{"formula": "a-InGaZnO₄ cooled at a rate of 270 × 10¹² K/s", "case": "In atom (neighbours O at 2.07, 2.08, 2.10, 2.20 and 2.26 Å; nearest metal Zn at 2.91 Å; 4.96 Å from the defect) at an O vacancy holding one H (charge 0; as H on metal; the missing O was bonded to 1 In and 3 Zn; nearest metals Zn at 1.9 Å, Zn at 2.1 Å, Zn at 2.3 Å, In at 2.5 Å and Ga at 3.7 Å)", "xc": "r²SCAN", "remark": "a learned potential made the glass; the structure isn't a minimum in HSE06; this form is never the stable one in HSE06", "site-projected s spin magnetisation (PAW sphere) [electrons]": 0.003, "p-electron spin moment of the atom within its PAW sphere [electrons]": 0.005, "d-orbital spin population in the atom's PAW sphere [electrons]": 0.002}